DFT results

Q: What does HSEsol give for cubic TiV₄W [F-43m] (under biaxial strain of +1% in the (001) plane)?
A: The calculated bandgap is 0.0 eV.

Task: estimate the HSE result for monoclinic Sn₂Mn₂S₃Te [Pm].
Answer: magnetic moment 0.0 μB/atom